Calculated properties

## AlBAs2 in R3m, -2% uniaxial strain along [1-100]
DFT-PBEsol results
remark: doubtful: the smearing may have much effect on the result; without LO-TO splitting
highest Γ-point phonon frequency: 631 cm^-1

## WVNbTi in F-43m, #216, -1.5% biaxial strain in the (001) plane
PET-OMAD-S (machine-learned potential) results
remark: without LO-TO splitting
highest Γ-point phonon frequency: 271 cm^-1

## ZrGe2O6 in Cm, #8
DFT-PBEsol results
remark: without LO-TO splitting
highest Γ-point phonon frequency: 819 cm^-1

## PbZnP2 in I-42d, #122, +3% biaxial strain in the (001) plane
PET-OMat-S+D3(BJ) (machine-learned potential) results
remark: without LO-TO splitting
highest Γ-point phonon frequency: 327 cm^-1